DFT results

HSE06 ΔSCF on r2SCAN+rVV10 geometries predicts that a Br atom (bonded to Hf; one of 4 alike) of intact adsorbed HfBr4 on amorphous SiO2 with 4.1 Si-CH3 per nm² (coverage 0.69 per nm²) (remark: not checked against measurements; one small patch, and a learned potential made the glass) has a ΔBE(Br 3d5/2) vs. Br bonded to Hf in HfBr4(g) of -2.77 eV.